Q: What does r2SCAN, intrinsic part, bands filled at 300 K give for 1T-ZrTe2 [P-3m1, trigonal]?
A: The spin Hall conductivity in r2SCAN is -26 ħ/e S/cm and the spin Hall conductivity in r2SCAN with the spin along its own flow is 23 ħ/e S/cm.

Task: estimate the r2SCAN+rVV10 result for marcasite-type FeP2.
Answer: bulk modulus 193 GPa

Q: What does isotropic Eliashberg theory in r2SCAN give for Ag1 Al8 [P-3m1, trigonal] (spin-orbit: if heavy)?
A: The superconducting temperature by isotropic Eliashberg theory in r2SCAN, with any correction for spin-orbit coupling is 0.0 K.

Q: What does r2SCAN+U with the gap of HSE06, with independent particles give for Ge1 Ni4 O8 Ti1 [F-43m, cubic]?
A: The film's extinction coefficient k at 365 nm is 0.00 and the film's refractive index n at 365 nm is 2.23.

Q: What does r2SCAN+rVV10 give for Li1 Nb2 Te4 [P3m1, trigonal]?
A: The density is 6.39 g/cm³, the energy above competing phases is 68 meV/atom, the cohesive energy is 4.22 eV/atom and the states at Fermi level is 0.56 per eV per atom.

Task: estimate the r2SCAN+rVV10 result for B4 Ba1 S7 [Pmn2_1, orthorhombic].
Answer: formation energy -0.90 eV/atom

Experimentally, CoSi (P213) has a linear thermal expansion coefficient of 11.1 10⁻⁶/K (293 to 1073 K).
Q: What does r2SCAN give for FeSi-type CoSi?
A: The share of the positive part of the expansion at 300 K that modes with a negative Grüneisen parameter cancel, by r2SCAN is 0.00 %, the mean linear thermal expansion at 300 K in the full quasi-harmonic approximation by r2SCAN is 9.0 10⁻⁶/K and the thermal pressure coefficient with every mode excited by r2SCAN is 7.25 MPa/K.

Q: What does HSE06 give for Al2Si2O7 [C2/m]?
A: The magnetic moment is 0.00 μB/atom.

Task: estimate the HSE06+D3 result for Al1 As1 Cd1 Se1 [R3m, rhombohedral].
Answer: formation energy -0.60 eV/atom

In experiments on YScO3 (amorphous), the band gap is 6.0 eV (film).
Task: estimate the PBE0 result for YScO3 [P63cm].
Answer: band gap by PBE0 5.62 eV

Task: estimate the r2SCAN result for a (107)-oriented surface of Ag4 Au4 Ba3 [Immm, orthorhombic].
Answer: work function 3.12 eV

Q: What does r2SCAN+U give for SrZnFe(PO4)2 [P-1]?
A: The density is 4.25 g/cm³ and the energy above competing phases is 9 meV/atom.

Task: estimate the r2SCAN result for the (110) surface of chalcopyrite MgSnAs2 [I-42d].
Answer: surface energy 0.66 J/m2

Task: estimate the DD-r2SCANH with spin-orbit coupling result for InSnBr3 [R3c].
Answer: calculated band gap 3.73 eV

Q: What does strained cells' stresses (r2SCAN+rVV10) give for Ca2CdSb2 [Pnma]?
A: The longitudinal modulus, as AMSET was given it is 72 GPa.

Q: What does r2SCAN give for N1 P2 Zr6 [P-62m, hexagonal]?
A: The formation energy is -0.94 eV/atom.

Task: estimate the r2SCAN result for Hf5 Ru3 [P4/mmm, tetragonal].
Answer: density 13.84 g/cm³, energy above competing phases 44 meV/atom, cohesive energy 7.00 eV/atom and states at Fermi level 0.607 per eV per atom

Experimentally, MgSnO3 (phase not stated) has a thermal conductivity of 0.0761 W/(cm K) (317.3 K, bulk density 5.18 g/cm3, water absorption 0.26%).
Q: What does Boltzmann equation in the hybrid HSE06 give for ilmenite-type MgSnO3?
A: The share of the lattice thermal conductivity that is tunnelling between modes at 300 K by the Boltzmann equation in HSE06 is 2.33 %, the ratio of the best direction's lattice thermal conductivity to the worst's at 300 K by the Boltzmann equation in HSE06 is 1.10, the lattice thermal conductivity in its worst direction at 300 K by the Boltzmann equation in HSE06 is 12.02 W/(m K), the mean width of the phonons, as a share of their frequency, in HSE06 at 300 K is 1.4 % and the mean lattice thermal conductivity at 300 K by the Boltzmann equation in HSE06 is 12.82 W/(m K).

Task: estimate the r2SCAN result for B3 Y2 [Cmcm, orthorhombic].
Answer: calculated band gap 0.00 eV

Task: estimate the PBEsol result for La4Ni2InB6 [R-3m].
Answer: density 7.09 g/cm³, energy above competing phases -8 meV/atom and states at Fermi level 0.36 per eV per atom

Task: estimate the r2SCAN result for B2 Cr3 [P4/mbm, tetragonal].
Answer: largest atomic moment 1.08 μB, magnetisation 0.00 T, size of the spin polarisation at Fermi level 0.00 % and lead of parallel spins over the best other order -10 meV per magnetic atom

Task: estimate the r2SCAN, from the Fermi surface result for Cu3 Sn1 [Cmcm, orthorhombic].
Answer: mean plasma frequency 6.43 eV

Task: estimate the r2SCAN+U result for As2 F2 O8 Sr1 V2 [P1, triclinic].
Answer: volume 13.2 Å³/atom

Q: What does r2SCAN give for ZrNbB2 [Amm2]?
A: The calculated band gap is 0.00 eV.

Q: What does r2SCAN give for Li2HfN2 [P-3m1]?
A: The formation energy is -1.36 eV/atom.

Task: estimate the r2SCAN result for D03-ordered Fe3Co.
Answer: bulk modulus 203 GPa

Task: estimate the r2SCAN+DMFT at 600 K with a fixed double counting, paramagnetic, from the conductivity under 0.5 eV result for MgMnFe [Amm2].
Answer: plasma energy of the conductivity under 0.5 eV by DMFT 4.08 eV

Q: What does PBEsol give for Ga1 N4 Nb3 [Pm-3m, cubic]?
A: The formation energy is -0.77 eV/atom.

When Cu16 Mg6 Si7 (Fm-3m) is measured, the density is 5.57 g/cm³ (Th6Mn23 type).
Q: What does PBEsol give for Cu16 Mg6 Si7 [Fm-3m, cubic]?
A: The density is 5.85 g/cm³, the energy above competing phases is -22 meV/atom and the states at Fermi level is 0.20 per eV per atom.

Q: What does r2SCAN+U give for SrY2Cu2O6 [I4/mmm]?
A: The formation energy is -2.55 eV/atom.

Task: estimate the HSE06 result for CsTlHg2S4 [I222].
Answer: calculated band gap 2.57 eV

Task: estimate the r2SCAN result for a (100)-oriented surface of La1 N3 Ta1 [C2/m, monoclinic] (remark: may be polar).
Answer: surface energy 0.86 J/m2